Pt3Rh4Se13 [P3] by r²SCAN+rVV10 => density 8.38 g/cm³, cohesive energy 4.27 eV/atom, states at Fermi level 0.329 per eV per atom
HgAu$_{2}$K$_{6}$O$_{2}$ [Fd-3m] by r²SCAN+rVV10 => density 4.75 g/cm³, energy above competing phases 54 meV/atom, cohesive energy 2.52 eV/atom, states at Fermi level 0.02 per eV per atom
half-Heusler SnPdHf by r2SCAN => density 10.60 g/cm³, energy above competing phases -172 meV/atom, cohesive energy 5.35 eV/atom
bismuth tungsten oxide (Bi$_{2}$WO$_{6}$) [P2$_{1}$2$_{1}$2$_{1}$] by r2SCAN => density 8.76 g/cm³, energy above competing phases 57 meV/atom, cohesive energy 5.07 eV/atom [lab value: Bi2WO6 (Pca21): density = 9.5 g/cm³]
Ti$_{6}$Ba$_{4}$O$_{13}$N [I4/mmm] by r2SCAN => density 5.73 g/cm³, energy above competing phases 15 meV/atom, cohesive energy 6.47 eV/atom, states at Fermi level 0.12 per eV per atom
Hf$_{7}$Al$_{15}$BeAsO$_{40}$ [P1] by r²SCAN0 => density 5.70 g/cm³
Mg$_{4}$CaTe$_{5}$ [R-3m] by r²SCAN+rVV10 => density 4.74 g/cm³, energy above competing phases 39 meV/atom, cohesive energy 3.37 eV/atom
Ti$_{8}$C$_{7}$ [Fm-3m] by r2SCAN => density 4.80 g/cm³, energy above competing phases 38 meV/atom, cohesive energy 7.00 eV/atom, states at Fermi level 0.11 per eV per atom
Al$_{2}$Ni$_{3}$Mg$_{2}$ [I4/mmm] by r2SCAN => density 4.80 g/cm³, energy above competing phases 16 meV/atom, cohesive energy 3.95 eV/atom, states at Fermi level 0.43 per eV per atom
InCs$_{2}$BTe$_{5}$ [P-1] by r²SCAN+rVV10 => density 4.86 g/cm³, energy above competing phases 79 meV/atom, cohesive energy 3.16 eV/atom
Nb$_{11}$Ag$_{3}$CaO$_{30}$ [R3] by r2SCAN => density 5.71 g/cm³, cohesive energy 6.36 eV/atom
Ti$_{6}$O [P-31c] by r2SCAN => density 4.73 g/cm³, energy above competing phases -12 meV/atom, cohesive energy 5.31 eV/atom, states at Fermi level 0.53 per eV per atom
scheelite-type sodium rhenate(VII) by r2SCAN => density 5.49 g/cm³, energy above competing phases -191 meV/atom, cohesive energy 5.31 eV/atom [lab value: density = 5.39 g/cm³ (298 K)]
SrZnTe2 [Pnma] by r²SCAN+rVV10 => density 5.35 g/cm³, energy above competing phases 111 meV/atom, cohesive energy 3.33 eV/atom
Zr$_{3}$Sc$_{2}$C$_{2}$O$_{4}$ [P-3m1] by r2SCAN => density 5.67 g/cm³, energy above competing phases 73 meV/atom, cohesive energy 7.29 eV/atom, states at Fermi level 0.12 per eV per atom
GdAg7ZnSn3Te4Se8 [P1] by r²SCAN+rVV10 => density 5.90 g/cm³, energy above competing phases 129 meV/atom, cohesive energy 3.29 eV/atom